At the DFT (PBEsol) level, Cu₂InBSe₄ in I4̄, no. 82 (temperature: 300) shows a phonon thermal conductivity κ_ph in the best heat-conducting direction at 300 K (Boltzmann transport, PBEsol functional) of 3.69 W m⁻¹ K⁻¹, an average κ_L at 300 K without isotope scattering (PBEsol, phonon BTE) of 3.65 W m⁻¹ K⁻¹, a 4ph share of the total scattering rate of heat-carrying phonons in a PBEsol phonon BTE calculation at 300 K of 11.3 %, a PBEsol BTE phonon MFP at 50% thermal conductivity accumulation at 300 K of 74.4 nm, a κ_L along a at 300 K (PBEsol, phonon BTE) of 3.69 W m⁻¹ K⁻¹ and a κ_L along b at 300 K (BTE, PBEsol) of 3.69 W m⁻¹ K⁻¹. According to G0W0 with spin-orbit coupling, CdZnTe₂ in I4̄2d, no. 122 has a theoretical energy band gap of 1.79 eV. According to DFT (r2SCAN), Na2SrCl4 in Cmc21 has a magnetic moment per atom of 0.00 μB/atom. According to DFT (r2SCAN), the (001) face of ZrO₂ (zirconium(IV) oxide) in C2/m, no. 12 has a surface formation energy of 0.78 J/m^2. In the lab, ZrO2 (phase not stated) shows a mean surface energy of 0.6 J/m². According to hybrid DFT (HSE06), GaGeO3 in P-31m has a theoretical lowest direct bandgap of 4.03 eV and a theoretical band-gap energy (incl. SOC) of 3.93 eV. According to Boltzmann equation in PET-MAD, on a structure that the potential relaxed and DFT didn't, CuAlO₂ (copper aluminum dioxide) in R3̄m, no. 166 (temperature: 300) has an average κ_L at 300 K (MLIP, BTE) of 59.76 W m⁻¹ K⁻¹, a κ_L along the highest-κ_L direction (BTE, MLIP, 300 K) of 77.26 W m⁻¹ K⁻¹, a κ_L along the lowest-κ direction at 300 K (MLIP, BTE) of 51.00 W m⁻¹ K⁻¹, a ratio of κ_L along the most conductive direction to that along the least conductive at 300 K (Boltzmann transport, ML interatomic potential) of 1.51, a κ_L,avg (300 K, isotopically pure, BTE, MLIP) of 60.82 W m⁻¹ K⁻¹ and a phonon ⟨Γ/ω⟩ at 300 K (MLIP, BTE) of 1.18 %. In the lab, it shows a thermal conductivity of 3.5 W/(m K) (delafossite, 298 K, bulk material). According to DFT (r2SCAN), ScBC in P6₃/mmc, no. 194 has a r2SCAN product λ⟨ω²⟩ of EPC constant and mean square phonon frequency of 666 meV² and a logarithmic moment ω_log of the Eliashberg spectral function at the r2SCAN level of 52.5 meV. At the r2SCAN+rVV10 level, GaZr4Se8 in R-3m shows an incompressibility of 29 GPa. At the r2SCAN+rVV10 level, CuAl₅Te₈ in P4̄2m, no. 111 shows a volume per atom of 30.1 Å3/atom. At the r2SCAN with the gap of HSE06, with independent particles level, Ba3Ge6O9N4 in P3 shows an imaginary part of the film's refractive index at 365 nm of 0.00 and a thin-film refractive index (n) at λ = 365 nm of 1.91. At the DD-r2SCANH with spin-orbit coupling level, Pb2MgUO6 in P21/c shows a DD-r²SCANH E_g(min. direct) − E_g(fundamental) of 0.03 eV. According to Boltzmann equation in r2SCAN+rVV10, Ga₂BiSb in I4̄2d, no. 122 has a relative coherence contribution to the lattice thermal conductivity at 300 K (BTE, r2SCAN) of 0.71 % and a mean relative phonon linewidth at 300 K (BTE, r2SCAN) of 0.43 %. At the r2SCAN+U level, TiV2O4 in Fd-3m shows a maximum local moment m_max of 2.13 μ_B, a μ_0M_s of 0.00 T and a FM stabilisation energy against the most favourable competing order of -210 meV per magnetic atom. At the DFT (r2SCAN) level, LiPd6Al in Fm-3m shows a ΔE_f of -0.44 eV per atom. At the hybrid DFT (HSE06) level, LiGeBO₄ in I4̄, no. 82 shows an a-axis lattice thermal conductivity at 300 K (BTE, HSE06) of 20.24 W m⁻¹ K⁻¹, a κ_lat along the b axis at 300 K from the phonon Boltzmann equation in HSE06 of 20.24 W m⁻¹ K⁻¹, a phonon thermal conductivity along c at 300 K from Boltzmann transport calculations with the HSE06 hybrid functional of 20.36 W m⁻¹ K⁻¹, a cutoff MFP giving half of the total lattice thermal conductivity at 300 K by the BTE with the HSE06 hybrid functional of 63.1 nm, a κ_L,avg (300 K, isotopically pure, BTE, HSE06) of 21.10 W m⁻¹ K⁻¹ and a four-phonon scattering rate normalized to the total rate for heat-carrying phonons at 300 K (BTE at the HSE06 level) of 4.2 %. At the r2SCAN with the gap of HSE06, with independent particles level, BeAl₂SiN₄ in Pmn2₁, no. 31 shows a n_max at 450 nm of 2.07.